When NH2 on C6H6/Mo(110) at a precoverage of 1.7 C6H6/nm² (slab cell with a surface area of 1.75 nm²) is calculated with optB88-vdW//rev-vdW-DF2 (remark: the same calculation in rev-vdW-DF2 missed its lab check on clean surfaces; the clean surface's cell may differ in width), the ΔE_ads relative to the clean surface (positive = weaker adsorption) is 0.08 eV.
When NH2NH adsorbed on Ru(0001) precovered with 0.6 cymene per nm² (1.59 nm² cell, cymene: p-cymene) is calculated with optB88-vdW//rev-vdW-DF2 (remark: the same calculation in rev-vdW-DF2 missed its lab check on clean surfaces; the clean surface's cell may differ in width), the ΔE_ads relative to the clean surface (positive = weaker adsorption) is 0.16 eV.
When atomic O on O-precovered Ir(111) (7.4 O/nm²) (slab cell with a surface area of 1.61 nm²) is calculated with RPBE//rev-vdW-DF2 (remark: the same calculation in rev-vdW-DF2 missed its lab check on clean surfaces; the clean surface's cell may differ in width), the ΔE_ads relative to the clean surface (positive = weaker adsorption) is 0.74 eV.
We ran rev-vdW-DF2 on H2 on Rh(111) with 7.9 preadsorbed O atoms per nm² (slab cell with a surface area of 1.01 nm²) (remark: this method missed its lab check on clean surfaces; it may split as it lands; it binds differently on the clean surface) and found that its ΔE_ads relative to the clean surface (positive = weaker adsorption) is 0.39 eV.
When Al(CH3CH(CH2)CH3)3 adsorbed on Al-terminated θ-CuAl2(001) precovered with 2.7 CH3CH(CH2)CH3 per nm² (slab cell with a surface area of 1.83 nm²) is calculated with r2SCAN+rVV10//rev-vdW-DF2 (remark: the same calculation in rev-vdW-DF2 missed its lab check on clean surfaces; the layer rearranges into a higher form than its reference, and a lower one may exist; it may split as it lands; an adsorbed state may be short-lived; the search may have missed a lower arrangement of the layer), the ΔE_ads relative to the clean surface (positive = weaker adsorption) is -0.11 eV.
We ran r2SCAN+rVV10//rev-vdW-DF2 on HI adsorbed on the mixed aluminum/nickel-terminated (110) face of NiAl already covered with 10.7 oxygen atoms per square nanometer (slab cell with a surface area of 0.94 nm²) (remark: the same calculation in rev-vdW-DF2 missed its lab check on clean surfaces; the surface itself rearranges; an adsorbed state may be short-lived; it binds differently on the clean surface) and found that its ΔE_ads relative to the clean surface (positive = weaker adsorption) is -0.20 eV.